TlGaF<sub>6</sub> (P312) was studied in DFT (r2SCAN), where its highest hole effective mass in any crystal direction equals 3.44 m_0, its splitting between the top two valence bands at the VBM equals 0.19 eV, its smallest splitting between the lowest and next conduction bands near the conduction band minimum equals 5.00 eV and its minimum energy spacing between the highest and second-highest valence bands near the band edge equals 0.10 eV.